First-principles data

| crystal | space group | case | theory | remark | result |
|---|---|---|---|---|---|
| InGaZnO4 | P2/m | S_O, cation-ordered cell, O site with 3 In + 1 Zn neighbours and average bond length 2.12 Å, M = 0 μB at charge +4, M = 1 μB at charge +3 | DD-r²SCAN | it has rearranged away from the named sites; one charge is never the lowest (negative U); an unsure charge correction; from an extrapolated curve; such values missed their lab check | Franck–Condon relaxation energy in charge state +3 after a vertical transition from charge state +4 2.15 eV; electron–phonon coupling strength (Huang–Rhys factor) in charge state +3, from the geometry of charge state +4 90 |
| 4H-SiC | P63mc | Au_Si, at a hexagonal (h) Si lattice site, total spin moment 2 μB in the -1 charge state and 1 μB in the -2 charge state | r²SCAN | such values missed their lab check | Franck–Condon relaxation energy in charge state -1 after a vertical transition from charge state -2 0.25 eV; electron–phonon coupling strength (Huang–Rhys factor) in charge state -1, from the geometry of charge state -2 5.4; ħω_eff, charge state q = -1, along the -1/-2 configuration coordinate 34 meV; Franck–Condon relaxation energy in charge state -2 after a vertical transition from charge state -1 0.25 eV; electron–phonon coupling strength (Huang–Rhys factor) in charge state -2, from the geometry of charge state -1 5.3; ħω_eff, charge state q = -2, along the -1/-2 configuration coordinate 34 meV |
| monoclinic HfO2 | P21/c | F on O's site next to a vacancy of O, on the O site with 4 Hf neighbours at a mean 2.20 Å and the O site with 3 Hf neighbours at a mean 2.08 Å, net spin 1 μB at charge 0 and 0 μB at charge -1 | r²SCAN | such values missed their lab check | Franck–Condon relaxation energy in charge state 0 after a vertical transition from charge state -1 0.61 eV; electron–phonon coupling strength (Huang–Rhys factor) in charge state 0, from the geometry of charge state -1 15; ħω_eff, charge state q = 0, along the 0/-1 configuration coordinate 27 meV; Franck–Condon relaxation energy in charge state -1 after a vertical transition from charge state 0 0.48 eV; electron–phonon coupling strength (Huang–Rhys factor) in charge state -1, from the geometry of charge state 0 11; ħω_eff, charge state q = -1, along the 0/-1 configuration coordinate 25 meV |
| beta-Si3N4 | - | N_i, net spin moment: 1 μB for charge +2, 0 μB for charge +1 | DD-r²SCAN | from an extrapolated curve; such values missed their lab check | Franck–Condon relaxation energy in charge state +2 after a vertical transition from charge state +1 1.52 eV; electron–phonon coupling strength (Huang–Rhys factor) in charge state +2, from the geometry of charge state +1 33 |
| low quartz (SiO2) | - | Sn_Si, net spin moment: 0 μB for charge 0, 1 μB for charge -1 | DD-r²SCAN | the same atoms are lower as another defect; such values missed their lab check | Franck–Condon relaxation energy in charge state 0 after a vertical transition from charge state -1 2.33 eV; Franck–Condon relaxation energy in charge state -1 after a vertical transition from charge state 0 1.85 eV |
| monoclinic ZrO2 | P21/c | Si on Zr's site, net spin 1 μB at charge -1 and 0 μB at charge -2 | HISS | a lower electronic state was found; such values missed their lab check | Franck–Condon relaxation energy in charge state -1 after a vertical transition from charge state -2 1.33 eV; electron–phonon coupling strength (Huang–Rhys factor) in charge state -1, from the geometry of charge state -2 22; ħω_eff, charge state q = -1, along the -1/-2 configuration coordinate 55 meV; Franck–Condon relaxation energy in charge state -2 after a vertical transition from charge state -1 1.07 eV; electron–phonon coupling strength (Huang–Rhys factor) in charge state -2, from the geometry of charge state -1 20; ħω_eff, charge state q = -2, along the -1/-2 configuration coordinate 49 meV |
| diamond cubic Si | Fd-3m | Te on Si's site next to a vacancy of Si, net spin 1 μB at charge +1 and 2 μB at charge 0 | DD-r²SCAN | the spin is unsure; such values missed their lab check | Franck–Condon relaxation energy in charge state +1 after a vertical transition from charge state 0 0.15 eV; electron–phonon coupling strength (Huang–Rhys factor) in charge state +1, from the geometry of charge state 0 12; ħω_eff, charge state q = +1, along the +1/0 configuration coordinate 13 meV; Franck–Condon relaxation energy in charge state 0 after a vertical transition from charge state +1 0.22 eV; electron–phonon coupling strength (Huang–Rhys factor) in charge state 0, from the geometry of charge state +1 16; ħω_eff, charge state q = 0, along the +1/0 configuration coordinate 14 meV |
| alpha-Al2O3 | R-3c | interstitial C, net spin 0 μB at charge 0 and 1 μB at charge -1 | HSE | a lower electronic state was found; such values missed their lab check | Franck–Condon relaxation energy in charge state 0 after a vertical transition from charge state -1 1.77 eV; electron–phonon coupling strength (Huang–Rhys factor) in charge state 0, from the geometry of charge state -1 33; ħω_eff, charge state q = 0, along the 0/-1 configuration coordinate 47 meV; Franck–Condon relaxation energy in charge state -1 after a vertical transition from charge state 0 1.74 eV; electron–phonon coupling strength (Huang–Rhys factor) in charge state -1, from the geometry of charge state 0 31; ħω_eff, charge state q = -1, along the 0/-1 configuration coordinate 48 meV |
| GaN | - | Li_Ga, net spin moment: 3 μB for charge +1, 2 μB for charge 0 | HSE | the same atoms are lower as another defect; the spin is unsure; from an extrapolated curve; such values missed their lab check | Franck–Condon relaxation energy in charge state +1 after a vertical transition from charge state 0 0.46 eV; electron–phonon coupling strength (Huang–Rhys factor) in charge state +1, from the geometry of charge state 0 11 |